- w-BN (P63mc), +2.4% biaxial strain in the (0001) plane: r2SCAN meta-GGA lowest optical phonon at the zone centre (negative if imaginary) 482.2 cm⁻¹